Task: estimate the revPBE result for B1 InAs.
Answer: isotropic aggregate VP 3.769 km s⁻¹, transverse acoustic velocity vT in polycrystalline form 1.959 km s⁻¹ and ΘD (elastic) 224.0 K
Experimentally, InAs (F-43m) has a longitudinal speed of sound of 4.2 km/s and a transverse speed of sound of 2.35 km/s. Experimentally, InAs (sphalerite, F-43m) has a Debye temperature of 249 K.

Q: What does Stillinger-Weber (force field) give for ordered Cd0.75Zn0.25S (P-43m, cubic) (cell parameters taken from Cd3ZnSe4)?
A: The isotropic aggregate VP is 4.806 km s⁻¹, the transverse acoustic velocity vT in polycrystalline form is 2.945 km s⁻¹ and the ΘD (elastic) is 325.1 K.